Simulation summary

Within HSE06 (partly with r2SCAN force constants) + T-matrix and Boltzmann transport, Ir on Si's site in 4H-SiC in P63mc (4H polytype, hexagonal (h) Si site, charge +1, no free-carrier scattering, 1e20 defects/cm³, 300 K, relaxation-time approximation) (remark: the same calculation in r2SCAN missed its lab check on dopants that give free carriers; the defect's scattering is probably a little low; from a small supercell, whose images affect the defect strongly) is found to have a frequency below which phonons carry 50% of the heat of 6.2 THz and a phonon mean-free-path threshold below which 50% of heat conduction occurs of 95 nm.
The Be_Al defect in sapphire (Al2O3) (charge -1, Be relaxed off the site, no free-carrier scattering, 1e20 defects/cm³, 300 K, relaxation-time approximation) was studied in PBEsol (partly with r2SCAN force constants) + T-matrix and Boltzmann transport (remark: the same calculation in r2SCAN missed its lab check on dopants that give free carriers; the defect's scattering is probably a little low), where its frequency below which phonons carry 50% of the heat equals 4.3 THz and its phonon mean-free-path threshold below which 50% of heat conduction occurs equals 49 nm.